First-principles data

DD-r2SCANH with spin-orbit coupling predicts that Cu3POSe3 (Cm) has a DD-r²SCANH direct–fundamental gap difference E$_g$,dir − E$_g$ of 0.22 eV.

DD-r2SCANH with spin-orbit coupling predicts that Ca$_3$CdSe$_4$ (I4/mmm, No. 139) has a DD-r²SCANH direct–fundamental gap difference E$_g$,dir − E$_g$ of 0.10 eV.

DD-r2SCANH with spin-orbit coupling predicts that Cd$_3$STe$_2$ (P3m1, No. 156) has a DD-r²SCANH direct–fundamental gap difference E$_g$,dir − E$_g$ of 0.00 eV.

DD-r2SCANH predicts that 4H-CSi (P6$_3$mc, No. 186) has a DD-r²SCANH direct–fundamental gap difference E$_g$,dir − E$_g$ of 1.24 eV.

DD-r2SCANH with spin-orbit coupling predicts that O$_{12}$Te$_2$Ti$_3$ (P312, No. 149) has a DD-r²SCANH direct–fundamental gap difference E$_g$,dir − E$_g$ of 0.02 eV.

DD-r2SCANH with spin-orbit coupling gives Bi$_2$Ga$_3$La$_3$O$_{12}$ (Ia$\bar{3}$d, No. 230) a DD-r²SCANH direct–fundamental gap difference E$_g$,dir − E$_g$ of 0.00 eV.

DD-r2SCANH with spin-orbit coupling predicts that F$_4$Pb$_2$SeZn (Imm2, No. 44) has a DD-r²SCANH direct–fundamental gap difference E$_g$,dir − E$_g$ of 0.00 eV.

DD-r2SCANH with spin-orbit coupling predicts that As$_2$O$_7$Zn$_2$ (P2$_1$/c, No. 14) has a DD-r²SCANH direct–fundamental gap difference E$_g$,dir − E$_g$ of 0.05 eV.

DD-r2SCANH predicts that LiSe$_2$Tb (R$\bar{3}$m, No. 166) (remark: 4f levels left out) has a DD-r²SCANH direct–fundamental gap difference E$_g$,dir − E$_g$ of 1.20 eV.

DD-r2SCANH with spin-orbit coupling predicts that O$_6$TiZr$_2$ (P4$_2$/mnm, No. 136) has a DD-r²SCANH direct–fundamental gap difference E$_g$,dir − E$_g$ of 0.07 eV.

DD-r2SCANH with spin-orbit coupling gives AgCu$_2$KNa$_2$P$_2$ (P2/c, No. 13) a DD-r²SCANH direct–fundamental gap difference E$_g$,dir − E$_g$ of 0.03 eV.

DD-r2SCANH with spin-orbit coupling predicts that C$_2$N$_2$Si$_3$Zn (P$\bar{4}$m2, No. 115) has a DD-r²SCANH direct–fundamental gap difference E$_g$,dir − E$_g$ of 0.13 eV.

DD-r2SCANH with spin-orbit coupling gives Br$_2$GeSb$_2$ (P$\bar{3}$m1, No. 164) a DD-r²SCANH direct–fundamental gap difference E$_g$,dir − E$_g$ of 0.00 eV.

DD-r2SCANH gives Sc2Ti5O13 (Cmcm) a DD-r²SCANH direct–fundamental gap difference E$_g$,dir − E$_g$ of 0.18 eV.

DD-r2SCANH with spin-orbit coupling predicts that I$_7$In$_2$K$_2$RbTl$_2$ (I4/mmm, No. 139) has a DD-r²SCANH direct–fundamental gap difference E$_g$,dir − E$_g$ of 0.00 eV.

DD-r2SCANH with spin-orbit coupling gives Cl$_4$HgLi$_2$ (Imma, No. 74) a DD-r²SCANH direct–fundamental gap difference E$_g$,dir − E$_g$ of 0.00 eV.

DD-r2SCANH with spin-orbit coupling predicts that BaSrO2 (R-3m) has a DD-r²SCANH direct–fundamental gap difference E$_g$,dir − E$_g$ of 0.00 eV.

DD-r2SCANH with spin-orbit coupling gives O$_6$Te$_2$Zr (P2$_1$/c, No. 14) a DD-r²SCANH direct–fundamental gap difference E$_g$,dir − E$_g$ of 0.00 eV.

DD-r2SCANH gives CaO$_5$Ti$_2$ (Pnma, No. 62) a DD-r²SCANH direct–fundamental gap difference E$_g$,dir − E$_g$ of 0.09 eV.

DD-r2SCANH with spin-orbit coupling predicts that AlBiO$_6$W (P2$_1$/c, No. 14) has a DD-r²SCANH direct–fundamental gap difference E$_g$,dir − E$_g$ of 0.09 eV.

DD-r2SCANH with spin-orbit coupling predicts that CdI2-type GeI2 (P-3m1) has a DD-r²SCANH direct–fundamental gap difference E$_g$,dir − E$_g$ of 0.00 eV.

DD-r2SCANH predicts that tetragonal S$_2$Si (I$\bar{4}$2d, No. 122) has a DD-r²SCANH direct–fundamental gap difference E$_g$,dir − E$_g$ of 0.12 eV.

DD-r2SCANH with spin-orbit coupling predicts that cubic CsLiMoO$_4$ has a DD-r²SCANH direct–fundamental gap difference E$_g$,dir − E$_g$ of 0.00 eV.

DD-r2SCANH with spin-orbit coupling predicts that Zn2Ti3O8 (P63mc) has a DD-r²SCANH direct–fundamental gap difference E$_g$,dir − E$_g$ of 0.07 eV.

DD-r2SCANH with spin-orbit coupling predicts that melilite-type Ca$_2$Ge$_2$O$_7$Zn has a DD-r²SCANH direct–fundamental gap difference E$_g$,dir − E$_g$ of 0.00 eV.

DD-r2SCANH with spin-orbit coupling gives F$_4$RbSc (Cmcm, No. 63) a DD-r²SCANH direct–fundamental gap difference E$_g$,dir − E$_g$ of 0.02 eV.

DD-r2SCANH with spin-orbit coupling gives O$_6$Tl$_2$W (P321, No. 150) a DD-r²SCANH direct–fundamental gap difference E$_g$,dir − E$_g$ of 0.00 eV.

DD-r2SCANH predicts that B$_{12}$C$_2$Mg (Imma, No. 74) has a DD-r²SCANH direct–fundamental gap difference E$_g$,dir − E$_g$ of 0.19 eV.

DD-r2SCANH with spin-orbit coupling gives GaLiO$_4$Zn$_2$ (I$\bar{4}$, No. 82) a DD-r²SCANH direct–fundamental gap difference E$_g$,dir − E$_g$ of 0.00 eV.

DD-r2SCANH with spin-orbit coupling predicts that BaYCuSe3 (Pnma) has a DD-r²SCANH direct–fundamental gap difference E$_g$,dir − E$_g$ of 0.00 eV.

DD-r2SCANH with spin-orbit coupling predicts that AlIn$_3$S$_6$ (R3, No. 146) has a DD-r²SCANH direct–fundamental gap difference E$_g$,dir − E$_g$ of 0.18 eV.

DD-r2SCANH with spin-orbit coupling gives Hg$_2$O$_7$Ta$_2$ (Fd$\bar{3}$m, No. 227) a DD-r²SCANH direct–fundamental gap difference E$_g$,dir − E$_g$ of 0.58 eV.